{"compound": "gas-phase abstraction Ru(C2H5)Cp(CO)2 + Cl → Ru(CH3CH)Cp(CO)2 + HCl", "method": "ωB97X-D3(BJ)", "entropy of reaction at 298 K and 1 bar [J/(mol K)]": 35.6, "ΔZPVE from reactants to products [kJ mol⁻¹]": -20.0}
{"compound": "otherwise unpassivated Si(001)-(2×1) with Ge in the topmost layer", "system": "reaction PHC(CH3)3* → PH* + H* + CH2C(CH3)2(g) (β-hydride elimination; the group's β H atom goes to a surface Ge atom that is two bonds from its site) at the two atoms of one dimer (Ge-PHC(CH3)3 and Ge-H), 2.36 nm² simulation cell", "method": "rev-vdW-DF2//r2SCAN+rVV10", "remark": "not checked against measurements", "E_a [eV]": 2.16, "reverse barrier relative to an intermediate state [eV]": 1.16}
{"compound": "LuCu2", "space_group": "Imma", "system": "(101) top surface, current in that plane and perpendicular to [11-1], single crystal with fully diffuse surfaces", "method": "r2SCAN + a Boltzmann size-effect model", "remark": "not checked against measurements; its bulk resistivity comes from a calculation that missed its lab check", "line resistivity at 295 K (5 nm CD, aspect ratio 1) [uOhm cm]": 51.4, "line resistivity at 295 K (10 nm CD, aspect ratio 1) [uOhm cm]": 36.1, "line resistivity at 295 K (20 nm CD, aspect ratio 1) [uOhm cm]": 28.5}
{"compound": "InAlP₂", "space_group": "No. 115", "system": "Ce_Al", "method": "r2SCAN with HSE06 band edges", "remark": "not checked against measurements", "highest thermodynamically stable charge state [e]": 1, "q_min (lowest stable charge state) [e]": 0.00}
{"compound": "initially bare α-Al2O3(1-102), after replacing 0.8 O per nm² by S", "system": "in-plane supercell area: 1.22 nm2", "method": "r2SCAN+rVV10", "broken back-bond count per simulation cell": 0}
{"compound": "Ge(100)-(2×1) surface with every surface dimer terminated by one I per atom", "system": "etch step (*Ge)2(*GeI)GeI + HF(g) → (*Ge)2GeIF + *GeHI (HF breaking the Ge-Ge dimer bond), in-plane supercell area: 1.28 nm2", "method": "rev-vdW-DF2//r2SCAN+rVV10", "remark": "r2SCAN+rVV10 missed its lab check on barriers; a lower path may exist", "activation energy E_a, referenced to the adsorbed state [eV]": 2.06, "transition-state energy relative to the separated reactants [eV]": 1.87, "reverse activation energy [eV]": 1.04}
{"compound": "zinc-blende GaAs", "space_group": "No. 216", "system": "Tiᵢ, charge +1, spin 3/2, about Td symmetry, nucleus: As with 4 Ga at 2.45 to 2.46 Å, 6.34 Å from the atom with the most spin, mean of 24 alike", "method": "PBEsol on HSE06 geometries", "⁷⁵As NQCC [MHz]": -3.20, "integrated spin magnetization in the atom's Voronoi volume [electrons]": 0.004}
{"compound": "MgZn₇Se₈", "space_group": "No. 216", "system": "C_Se, site 16e of an ordered alloy, neighbours 3×Zn and 1×Mg, ⟨d⟩ = 2.47 Å", "method": "r²SCAN", "remark": "the spin is unsure", "no. of unpaired e⁻ (charge +2)": 2, "no. of unpaired e⁻ (charge +1)": 1, "no. of unpaired e⁻ (charge -1)": 1, "no. of unpaired e⁻ (charge -2)": 0.0, "C local moment for q = +2 (PAW sphere) [μ_B]": 0.52, "C local moment for q = +1 (PAW sphere) [μ_B]": 0.34}
{"compound": "GaP (F-43m) with Te replacing 1.56% of the P atoms (3.9×10²⁰ cm⁻³)", "system": "periodic neutral impurities, r2SCAN lattice of the undoped host, spin-orbit coupling neglected", "method": "TASK on r2SCAN geometries", "remark": "not checked against measurements", "Fermi-surface band velocity as a fraction of the undoped band's, corrected for folding by the dopant superlattice": 0.99, "spectral weight retained by the unfolded band at E_F [%]": 95, "tellurium admixture in the band at the Fermi energy [%]": 1.6, "replaced-atom character of the undoped band at the Fermi surface [%]": 0.6}
{"compound": "BeTe", "space_group": "No. 216", "system": "intrinsic stacking fault (ISF) on (111)", "method": "LDA on r2SCAN geometries", "electron potential-energy step across the fault, towards the cation face [eV]": -0.052}
{"compound": "a-Si:H with C_H = 10 at.% (simulation cell: H₁₂Si₁₀₈)", "system": "reaction Si-H + HBr → Si-Br + H2 of one molecule with one Si-H bond, at the bond with the lowest TS energy found", "method": "rev-vdW-DF2 on r2SCAN+rVV10 geometries", "remark": "barely checked against measurements; a learned potential made the glass; probably about 0.2 eV too low, to judge by coupled cluster on molecules; the molecule may have easier ways to react; a higher saddle may lie on the way", "activation barrier ΔE‡ referenced to the molecule's most stable precursor state at the bond [eV]": 0.09}
{"compound": "gas-phase abstraction reaction of CrO₂Cl₂ with CH₃ to give CrO₂Cl and CH₃Cl", "method": "transition-state theory with Eckart tunneling on CCSD(T)//ωB97X-D3(BJ)", "remark": "not checked against measurements; its basis overbinds saddles with such heavy atoms, so the barrier is probably too low", "base-10 logarithm of the limiting high-pressure rate constant k_∞ in cm³ molecule⁻¹ s⁻¹ at 100 °C": -14.2, "base-10 logarithm of the limiting high-pressure rate constant k_∞ in cm³ molecule⁻¹ s⁻¹ at 200 °C": -13.8, "base-10 logarithm of the limiting high-pressure rate constant k_∞ in cm³ molecule⁻¹ s⁻¹ at 300 °C": -13.4, "base-10 logarithm of the limiting high-pressure rate constant k_∞ in cm³ molecule⁻¹ s⁻¹ at 400 °C": -13.2}
{"compound": "(Al, V) co-doped monoclinic Hf₀.₅Zr₀.₅O₂ (P21/c) with 9.38% Al and 9.38% V on the cation sites", "system": "zero external stress, random alloy modelled by one Hf₁₃Zr₁₃Al₃V₃O₆₄ SQS", "method": "r2SCAN+rVV10", "Al effective coordination number": 5.0, "average bond length of Al [Å]": 1.892, "Hf effective coordination number": 6.3, "average bond length of Hf [Å]": 2.108, "Zr effective coordination number": 6.3, "average bond length of Zr [Å]": 2.120}
{"compound": "gas-phase silylation Ir(acac)(CO)2 + Si2Cl6 → Ir(SiCl3)(CO)2 + SiCl3OC(CH3)(CHC(CH3)(O))", "system": "acac: acetylacetonate", "method": "PBE0-D3(BJ)//ωB97X-D3(BJ)", "remark": "not checked against measurements; part of the path wasn't followed, so the barrier may be higher", "singlet TS enthalpy relative to isolated reactants (T = 298 K) [kJ mol⁻¹]": 133.4}
{"compound": "cubic diamond (C)", "system": "W_C, μ_tot(q = +2) = 0 μB, μ_tot(q = +1) = 1 μB", "method": "r²SCAN", "remark": "one charge would lose its carrier to a band; this method missed its lab check", "E(+2/+1) - E_VBM [eV]": -0.02, "E_CBM - E(+2/+1) [eV]": 4.38}
{"compound": "the aqueous cleavage of the Ge-Si bond of Ge(SiH3)(OH)F-SiH3 (a cluster model of SiGe) by F⁻", "system": "3 further explicit waters, etchant at 1 mol/L, associative path", "method": "PBE0-D3(BJ)/SMD//B3LYP-D4", "remark": "this method missed its lab check; B3LYP-D4 and ωB97M-V disagree, so the saddle may be misplaced; ωB97M-V's barriers for Ge and SiGe are far above those from measured etch rates", "largest free energy barrier at 25 °C measured from the reactants or any preceding minimum [kJ mol⁻¹]": 134.6, "log₁₀(k_TST/s⁻¹) per bond (25 °C, [etchant] = 1 M)": -10.8}